Calculated properties

RhAl (CsCl prototype), Σ3 (111)[1-10] symmetric tilt grain boundary, Ta on Rh site, one impurity atom per 0.61 nm² by r2SCAN (remark: not checked against measurements) -> lowest segregation energy, referenced to a substitutional site in bulk RhAl (negative values favour segregation) -1.73 eV